crystal	symmetry	case	theory	remark	result
TaMoSe4	-	freestanding sheet	rVV10	doubtful	DOS near EF (about ±0.4 eV) 0.528 states/eV per atom
NbW2S3Se3	-	neutral W vacancy (site 2 of 2) in a sheet, 27-atom cell	optB88-vdW	-	DOS near EF (about ±0.4 eV) 0.447 states/eV per atom
hexagonal WMoN2	P63/mmc, #194	zirconium-on-tungsten substitution, substituted fraction x = 1/8	DFT (PBE)	-	DOS near EF (about ±0.4 eV) 0.404 states/eV per atom
TiPtS4	P-3m1	-	SCAN	-	DOS near EF (about ±0.4 eV) 0.180 states/eV per atom
tetragonal KNaCu2Mo2N4	P-42m, #111	-	DFT (PBE)	-	DOS near EF (about ±0.4 eV) 0.565 states/eV per atom; ΔE_mix vs. P-4m2 KCuMoN2 and P-4m2 NaCuMoN2 13.60 meV per atom
monoclinic Pb3Si3N8	C2, #5	sulfur-on-nitrogen substitution (site 1 of 4), S doping level: 12.5%	DFT (LDA)	-	DOS near EF (about ±0.4 eV) 0.216 states/eV per atom
cubic Laves phase Au2Bi	-	tin-on-bismuth substitution, substituted fraction x = 1/8	DFT (r2SCAN)	doubtful	DOS near EF (about ±0.4 eV) 0.225 states/eV per atom
trigonal HfZrTiN3	P3m1, #156	neutral vacant zirconium site, simulation box of 24 atoms	DFT (PBEsol)	-	DOS near EF (about ±0.4 eV) 0.315 states/eV per atom